Calculated properties

[r2SCAN] La2RuRh3As4 (space group P-4m2), (001) surface, outermost layer half a plane of La, subsurface Rh: vacuum work function = 2.00 eV
[r2SCAN+rVV10] PtxMo1−xSe2 (x = 0.65) (space group P-3m1), randomly mixed alloy: volume per atom = 21.9 Å³ per atom
[r2SCAN with HSE06 band edges] Hf3Ni4Bi4 (space group I-42m), v_Hf, 4d position, fractional coordinates 0, 0.5, 0.25, optimal growth conditions for forming this defect (remark: further charges may be stable): defect formation energy E^f for a mid-gap Fermi level = 2.71 eV
[r2SCAN] GeO2, C hopping between interstitial positions, α-quartz, charge state 0 (remark: this method missed its lab check): barrier height for migration in the [0 0 1] direction = 2.72 eV
[r2SCAN+rVV10] BiAlS3 (space group P21/c), (10-1) surface, ending in S over S and S: outward relaxation of surface S atoms relative to the slab center = 0.11 Å
[r2SCAN] Cu2HgSiSe1.5S2.5 (space group Pmn21), randomly mixed alloy: ΔHf = -0.44 eV/atom
[HSE06] Ba4InIrO8 (space group Cmmm), (111) surface, outermost layer O, subsurface 2 Ba, from the bulk band edges: electron affinity χ = 1.88 eV
[HSE06] α-quartz SiO2 (space group P3221), Mg on Si's site next to Sn on Si's site (remark: the host may rearrange around Mg_Si–Sn_Si(+2)): total magnetization for charge state q = +2 = 2 μ_B
[r2SCAN] HfSiO4 (space group I41/amd), Sb hopping between interstitial positions, zircon-type, charge state -1: ΔEm ([0 0 1] direction) = 0.53 eV, upper bound on the 3D migration barrier = 1.01 eV
[r2SCAN+rVV10 with HSE06 band edges] monoclinic As2Se3 (space group P21/c), Se_As, 4e site (0.37, 0.2, 0.76): zero-phonon transition energy for electron capture by the q = 0 defect = 1.06 eV, lattice relaxation energy for electron capture by the 0 charge state = 0.44 eV, avg. phonon energy (e⁻ capture at q = 0) = 19 meV, Huang–Rhys factor S (lower bound, electron capture, q = 0) = 23.1, classical electron capture barrier ΔEb (initial charge 0) = 0.22 eV, photoluminescence peak energy for radiative recombination of a conduction-band electron with the defect in charge state 0 = 0.63 eV
[r2SCAN+rVV10] HgCdS2 (space group Pmn21), (010) surface, ending in half a plane of HgS over HgS, from the bulk band edges: ionization potential (IP) = 5.95 eV
[CCSD(T) embedded in RPA+] SnO2, vanadium hopping between interstitial positions, rutile, charge state +4, unpaired electrons: 1 (remark: this method missed its lab check): barrier height for migration in the [0 0 1] direction = 0.73 eV
[HSE06] beta-Ga2O3 (space group C2/m), Al_Ga–Zn_Ga: (+/0) defect level above the top of the valence band = 0.69 eV, (+/0) defect level below the bottom of the conduction band = 3.50 eV, (0/−) defect level above the top of the valence band = 0.96 eV, (0/−) defect level below the bottom of the conduction band = 3.23 eV
[HSE06] HfTi2Pt4Sb4 (space group I-42m), (001) surface, outermost layer half a plane of Pt, subsurface HfSb2, from the bulk band edges: electron affinity χ = 3.59 eV
[r2SCAN+rVV10] LuPS4 (space group P21/c), (110) surface, outermost layer S, subsurface 2 S, from the bulk band edges: electron affinity χ = 4.25 eV
[r2SCAN] SrCu2(SeO3)2Cl2 (space group P21), (100) surface, outermost layer O, subsurface SrSeCl: direction-averaged surface stress (tensile positive) = 0.0 N/m